First-principles data

DFT (r2SCAN) gives Hf3Ni12Zn [P4/mmm, No. 123] a net spin moment μS from a spin-orbit calculation of 1.18 μB per formula unit. r²SCAN+rVV10 gives Ba2PtS3 [Immm, No. 71] a net spin moment μS from a spin-orbit calculation of 0.00 μB per formula unit. DFT (r2SCAN) gives Sc5Te [Cm, No. 8] a net spin moment μS from a spin-orbit calculation of 0.06 μB per formula unit. DFT (r2SCAN) predicts that Ag6F12I [R-3, No. 148] has a net spin moment μS from a spin-orbit calculation of 0.96 μB per formula unit. DFT (r2SCAN) gives Mn5Ta4Ti [P4/mmm, No. 123] a net spin moment μS from a spin-orbit calculation of 0.27 μB per formula unit. DFT (r2SCAN) predicts that AlHf3V8 [R3m, No. 160] has a net spin moment μS from a spin-orbit calculation of 0.89 μB per formula unit. r²SCAN+rVV10 predicts that PtSb2Sr6 [P-62m, No. 189] has a net spin moment μS from a spin-orbit calculation of 0.77 μB per formula unit. DFT (r2SCAN) gives Ba4Np3O12Y [C2/m, No. 12] a net spin moment μS from a spin-orbit calculation of 1.89 μB per formula unit.